Calculated properties

When gaseous PbMe2 (name: dimethyllead) is calculated with ωB97M-V//ωB97X-D3(BJ), the Pb 6p weight in the excess-electron MO of the relaxed anion is 96 % and the r.m.s. radius of the attached electron's orbital in the geometry-optimised anion is 2.3 Å.